- MgGa2GeN4 in Pmn21, temperature: 300: Boltzmann equation in r²SCAN κl,avg (300 K, phonon BTE, r2SCAN) 92.50 W/m-K, minimum over directions of the r2SCAN lattice thermal conductivity (LTC) at room temperature 89.0 W/m-K, lattice thermal conductivity anisotropy ratio κ_max/κ_min at room temperature (BTE, r2SCAN) 1.08, average phonon linewidth-to-frequency ratio at room temperature from the Boltzmann transport equation with r2SCAN 0.43 %, ratio of coherence conductivity κc to total lattice thermal conductivity κL at room temperature (BTE with the r2SCAN functional) 0.17 %
- Cs2SrO2 in Pbcn, temperature: 300: Boltzmann equation in PET-MAD, on a structure that the potential relaxed and DFT didn't off-diagonal fraction κOD/κL at room temperature (phonon Boltzmann transport, MLFF) 20.00 %, fraction of the scattering of heat-carrying phonons arising from four-phonon (4ph) processes at room temperature in a Boltzmann transport calculation with a machine learning interatomic potential (MLIP) 15.0 %, thermal-conductivity-weighted median phonon mean free path at room temperature from the BTE with a machine-learning interatomic potential 4.8 nm, 300 K lattice thermal conductivity (LTC) along a from the Peierls–Boltzmann equation using a machine-learned potential 0.79 W/m-K, b-axis lattice thermal conductivity at room temperature (machine-learned interatomic potential, phonon BTE) 0.90 W/m-K, lattice thermal conductivity κL in the c direction at room temperature from the phonon BTE with a machine learning interatomic potential 1.96 W/m-K